DFT results

Within HSE06 on r2SCAN geometries, a Zn atom (neighbours O at 1.93, 2.07, 2.10 and 2.20 Å; nearest metal Ga at 2.86 Å; 1.91 Å from the defect) at an O vacancy (charge +1; the missing O was bonded to 2 Ga and 1 Zn; nearest metals Ga at 1.7 Å, Zn at 1.9 Å, Zn at 2.5 Å, Ga at 3.2 Å and Zn at 3.6 Å) in amorphous ternary oxide containing gallium and zinc in a mole ratio of 1 to 2 (remark: not checked against measurements; a learned potential made the glass; the isotropic part lacks core polarization; this form is never the stable one in HSE06) is found to have a zinc-67 isotropic hyperfine constant of 101 MHz, a smallest-magnitude ⁶⁷Zn A-tensor principal component of 92.0 MHz, a ⁶⁷Zn HFC tensor principal value of intermediate magnitude of 96.0 MHz and a largest-magnitude principal component of the zinc-67 hyperfine interaction of 115 MHz.
Within B3LYP-D4/C-PCM with no outer waters, the [PtCl6]²⁻ dianion in the aqueous phase (octahedral, spin multiplicity 1) is found to have a bond distance R(Pt–Cl) of 2.373 Å.
Within harmonic transition-state theory on r2SCAN+rVV10//rev-vdW-DF2, N2* → 2 N* on Si-terminated PtSi(011) (b < a < c setting) (remark: the same calculation in rev-vdW-DF2 missed its lab check on barriers; a structure isn't fully relaxed; the surface itself rearranges; a much lower path may exist) is found to have a base-10 logarithm of the forward reaction rate constant in s⁻¹ at 200 °C of -23.3, a base-10 logarithm of the forward reaction rate constant in s⁻¹ at 300 °C of -17.6, a base-10 logarithm of the forward reaction rate constant in s⁻¹ at 400 °C of -13.6 and a log10 of the reaction probability per gas-surface collision at 300 °C of -29.8.
SiH4 on p(2×2)-O/Ru(0001), 0.25 ML O in hcp hollows (coverage 0.99 per nm², reacted: split into SiH2 (on Ru) and 2 × H (on Ru), 2 Si-H bonds opened) was studied in r2SCAN+rVV10, where its shortest adsorbate–surface Si–Ru distance equals 2.33 Å and its shortest adsorbate–surface H–Ru distance equals 1.70 Å.